DFT results

HSE06 on r²SCAN geometries gives a Zn atom (bonded to 4 O; 2.95 Å from the defect) at interstitial H (charge -1; as a hydroxyl; nearest metals In at 2.3 Å, Ga at 2.5 Å, In at 2.5 Å, Ga at 2.8 Å and Zn at 3.0 Å) in amorphous InGaZnO4 (cooled at 3 K/ps) (remark: such values missed their lab check; a learned potential made the glass; metals trap two of the electrons, and in HSE06 such forms are almost never as stable as charge +1) a quadrupole coupling C_Q of ⁶⁷Zn of 24.1 MHz.